Computed values

Compound & System & Functional & Remark & Result \\
\hline
α-cristobalite SiO2(101) with a single-silanol density of 4.9 × 10^14 cm⁻² & etch step (*O)3Si(OH) + HF(g) → (*O)3SiF + H2O(g) (HF replacing OH), 1.63 nm² cell & transition-state theory on HSE06-D3(BJ)//r²SCAN+rVV10 & r2SCAN+rVV10 missed its lab check on barriers & log10 r (r in s⁻¹ per free site) from the gas phase at 1 Torr, 25 °C -8.3; log10 r (r in s⁻¹ per free site) from the gas phase at 1 Torr, 250 °C -3.8; log10 r (r in s⁻¹ per free site) from the gas phase at 1 Torr, 600 °C -1.3; base-10 logarithm of the forward rate constant in s⁻¹ at 25 °C, with the adsorbed state as the initial state -8.2; base-10 logarithm of the forward rate constant in s⁻¹ at 250 °C, with the adsorbed state as the initial state 0.7; base-10 logarithm of the forward rate constant in s⁻¹ at 600 °C, with the adsorbed state as the initial state 5.4 \\
H-terminated Si(111) (one H per surface Si atom) & etch step (*Si)GeHF2 + HF(g) → *SiH + GeHF3(g) (HF breaking the last Ge-Si back bond), 1.15 nm² cell & transition-state theory on HSE06-D3(BJ)//r²SCAN+rVV10 & r2SCAN+rVV10 missed its lab check on barriers & log₁₀ of the barrier-crossing rate (s⁻¹ per free site) from the gas phase at 25 °C and 1 Torr -25.2; log₁₀ of the barrier-crossing rate (s⁻¹ per free site) from the gas phase at 250 °C and 1 Torr -13.3; log₁₀ of the barrier-crossing rate (s⁻¹ per free site) from the gas phase at 600 °C and 1 Torr -6.9; log10 of the forward rate constant (s⁻¹) at 25 °C, starting from the adsorbed reactant -20.6; log10 of the forward rate constant (s⁻¹) at 250 °C, starting from the adsorbed reactant -6.7; log10 of the forward rate constant (s⁻¹) at 600 °C, starting from the adsorbed reactant 0.7 \\